Computed values

HISS gives H at an interstitial site in low-density amorphous InGaZnO₄, ρ = 5.53 g cm⁻³ (168-atom supercell, sample 2, EF at the CBM, referenced to ½H₂) (remark: a learned potential made the glass; the activation energy is too high, to judge by measurements) an E_form,min + E_mig (long-range), charge +1 of 0.83 eV.
r2SCAN+rVV10 gives the reaction Al-O + H2O → Al-OH + H-O of one molecule with one Al-O bond in amorphous HfAl2O5 (at one 1.73 Å bond picked for a low transition state and for a low product, with the attacked Al bonded to 4 O, and the leaving O to 3 Al at angles of 116° and 125° to the bond) (remark: not checked against measurements; a learned potential made the glass; the search is unsure in glasses with a metal) a relative energy ΔE of the reactant complex (free gas + empty glass = 0) of -0.02 eV.
HISS predicts that an N dangling bond (backed by two Si) near the interface of SiO2 on Si3N4 (model 2) (1.2 Å into the amorphous Si3N4 from interface 2, Fermi level at the VBM of amorphous Si3N4, against H2 molecules) (remark: one site in one model; not checked against measurements) has an E_form(q = +1) with respect to the H-passivated site of 2.45 eV, an E_form(q = 0) with respect to the H-passivated site of 2.92 eV and an E_form(q = -1) with respect to the H-passivated site of 5.05 eV.
PBEsol gives a 5-atom Au cluster on the bare GaAs(110) surface (prior to any reaction with the substrate) (remark: the same calculation in r2SCAN+rVV10 missed its lab check; may include a change of the surface itself; a larger cell may hold a lower, longer shape; the flat form isn't level) an energy of the heaped or upright form less the flat-lying form of 0.26 eV.
r2SCAN+rVV10 gives a freestanding (111)-oriented monoclinic ZrO₂ (P21/c) thin film with a thickness of 8 cation layers (4 O replaced by 2 F apiece on each surface per 49 Å² cell) (remark: not checked against measurements) a cation-plane spacing d(1–2), numbered from the outermost plane, mean of top and bottom of 2.921 angstrom, a cation-plane spacing d(2–3), numbered from the outermost plane, mean of top and bottom of 2.842 angstrom, a cation-plane spacing d(3–4), numbered from the outermost plane, mean of top and bottom of 2.843 angstrom and a cation-plane spacing d(4–5), numbered from the outermost plane, mean of top and bottom of 2.842 angstrom.
ωB97M-V//ωB97X-D3(BJ) predicts that the gas-phase dissociative electron attachment e⁻ + MoO(acac) → MoO⁻ + acac (acac: acetylacetonato) (remark: not checked against measurements; a ground state's spin is unsure) has a thermodynamic threshold energy at 0 K of 3.92 eV.
r2SCAN+rVV10 predicts that MeSH adsorbed on amorphous HfO2 with 6.7 OH per nm² (coverage 0.84 per nm², intact) (remark: not checked against measurements; one small patch, and a learned potential made the glass) has a binding energy to the surface (negative if bound) of -0.86 eV.
scalar-relativistic r2SCAN gives an isolated Rh⁰–Pb⁰ atom pair (lead projectile, rhodium target at rest, energies in the laboratory system, classical scattering by the repulsive branch of the lowest state identified) (remark: not checked against measurements) a Sn(E = 301 eV) of 761 eV Å², a Sn(E = 904 eV) of 1500 eV Å², a Sn(E = 3013 eV) of 2870 eV Å² and a Sn(E = 9040 eV) of 4840 eV Å².